Simulation summary

Crystal & Symmetry & Case & Theory & Volume [Å³ per atom] \\
\hline
trigonal Mo$_{6}$BGe$_{2}$ & P$\bar{3}$1m & - & HSE06 hybrid DFT & 16 \\
cubic beryllium zinc selenide (Be$_{3}$ZnSe$_{4}$) & P$\bar{4}$3m & pressure: 12 GPa & GFN1-xTB (tight binding) & 17 \\